crystal, symmetry, system, method, remark, net moment [μB/atom]
(11-20)-oriented NiAs-type CrSb surface, -, 8.0 Å slab, DFT (PBEsol), -, 1.51
TiCo, Pm-3m, "(110) surface, 6.2 Å film", DFT (PBEsol), doubtful, 0.02
CrTaO4 (chromium tantalum oxide), "Pmn21, no. 31", "(100) facet, 7.6 Å slab", WC, -, 0.50
CrTiZrN3 (chromium titanium zirconium nitride), "Imm2, no. 44", "(010) facet, 4.4 Å slab", DFT (PBE), -, 0.46
(110)-oriented intermetallic Fe2CoNi surface, "P4/mmm, no. 123", 4.1 Å slab, DFT (PBEsol), -, 2.06
LiAgReI6 (lithium silver rhenium iodide), "R3, no. 146", -, optB88-vdW, -, 0.33
HFeSe2, Pnnm, "(010) surface, 8.9 Å film", DFT-LDA, doubtful, 0.28
Fe2CoNiB2, Fmm2, -, DFT (PBE), -, 0.82